DFT results

ωB97M-V/C-PCM//B3LYP-D4 gives the aqueous reaction with reactants Si(OH)3(CH3) and NH2OH and products CH4 and Si(OH)3(ONH2) (1 molar in pure water, molecules treated as undissociated, explicit solvent omitted) (remark: checked against only a few measurements) a free energy of reaction ΔG_r (T = 25 °C) of -90.7 kJ mol⁻¹.

r2SCAN-D4//ωB97X-D3(BJ) gives the gas-phase ion-pair formation e⁻ + AlH2(NHtBu) → AlH2⁻ + NHtBu⁺ (rearranged) + e⁻ (remark: not checked against measurements) an E_th (thermochemical, 0 K) of 8.20 eV.

binary-encounter-Bethe (BEB) theory on Hartree-Fock orbitals with an ωB97M-V threshold gives gaseous CoI(CO) (name: carbonyliodocobalt) (remark: not checked against measurements; its ionization threshold is unsure; Hartree-Fock's electronic state may differ from DFT's) a peak total electron-impact ionisation cross-section of 10.3 Å² and an electron energy at the peak of the ionisation cross section of 70 eV.

DFT-r2SCAN gives SiGe (F-43m) with P on 3.12% of the Ge sites (7.3×10²⁰ cm⁻³) (ordered alloy, periodic array of neutral dopants, at the undoped r2SCAN lattice, no spin-orbit coupling) (remark: the same calculation in HSE06 missed its lab check) a calculated band gap change of the undoped host at the same electron concentration in a jellium background of -0.008 eV, a Drude effective mass of the pure host with as many conduction electrons on a homogeneous positive background of 0.369 m0 and a bare plasma energy of the jellium-doped host at the same electron density of 1.65 eV.

LAK on r2SCAN geometries gives a Zn atom (bonded to 4 O; 3.23 Å from the defect) at interstitial H (charge -1; as H on metal; nearest metals Zn at 1.7 Å, Zn at 1.9 Å, In at 2.2 Å, Ga at 2.7 Å and Ga at 3.1 Å) in amorphous InGaZnO4 generated with a cooling rate of 3 K/ps (remark: such values missed their lab check; a learned potential made the glass; usually not the lowest form at this charge; includes a lasting rearrangement of the glass) a ⁶⁷Zn NMR quadrupolar coupling parameter C_Q of -20.3 MHz.

harmonic transition-state theory on RPBE//rev-vdW-DF2 predicts that AlH(CH3)F(ads) → Al(CH3)F(ads) + H(ads) on Al-terminated Al3Ta(110) has a log₁₀ of the forward rate constant k_f (s⁻¹) at 200 °C of 7.5, a log₁₀ of the forward rate constant k_f (s⁻¹) at 300 °C of 8.6, a log₁₀ of the forward rate constant k_f (s⁻¹) at 400 °C of 9.5 and a log10 of the reactive sticking coefficient at 300 °C of 0.0.

detailed balance with unit sticking on optB88-vdW//rev-vdW-DF2 predicts that the O2 adsorbate on the N/Ti-terminated TiN(100) facet (remark: the same calculation in rev-vdW-DF2 missed its lab check on binding energies) has a log10 k_des(200 °C) in s⁻¹ of -16.5, a log10 k_des(300 °C) in s⁻¹ of -10.7 and a log10 k_des(400 °C) in s⁻¹ of -6.7.

DFT-r2SCAN gives substitutional Ag on the W site in W2C (space group P-31m) a net Bader charge of silver of 0.06 e, an Ag site moment, m(Ag) of 0.0 Bohr magnetons, a relaxation volume ΔV_rel of 3.4 Å^3, a d_min(Ag-C) of 2.21 angstrom and a d_min(Ag-W) of 2.79 angstrom.